Computed values

## La₂OSe₂(100) slab (space group Pnma, No. 62), terminated by Se over La
r2SCAN+rVV10 results
directionally averaged tensile surface stress: 0.1 N/m

## cubic Laves phase SrPd₂(110) slab, terminated by a half layer of Pd over SrPd
DFT (r2SCAN) results
directionally averaged tensile surface stress: 0.9 N/m